Simulation summary

Q: What does r²SCAN give for intermetallic GdZnAl in P63/mmc, no. 194?
A: The mean Bader atomic volume of gadolinium is 19.1 Å³, the mean Bader atomic volume of zinc is 24.0 Å³ and the mean Bader atomic volume of aluminum is 19.9 Å³.

Task: estimate the r²SCAN result for intermetallic La2Ag2Zn15 in R-3m, no. 166.
Answer: electric field gradient Vzz at La -1.60 ×10²¹ V/m², asymmetry parameter of the electric field gradient at La 0.00, La quadrupolar coupling magnitude 7.98 MHz, frequency of the uppermost La NQR line 1.71 MHz, electric field gradient Vzz at Ag 2.21 ×10²¹ V/m² and asymmetry parameter of the electric field gradient at Ag 0.00